We ran ωB97M-V/SMD//B3LYP-D4 on the intermediate in the aqueous cleavage of the Ti-N bond of Ti(OH)3-NH2 (a cluster model of the oxidised surface of a nitride of Ti) by HCl (3 further explicit waters, etchant at 1 mol/L, its parts already together, a path on which the metal first binds the new group; at this point: with the bond whole and a new group other than water on the metal) and found that its WBI of the Ti–N bond to the leaving group is 0.39, its q_IAO(central Ti) is 1.31 e, its IAO charge on the leaving N is -0.78 e and its Ti–Cl Wiberg index for the newly created bond is 0.53.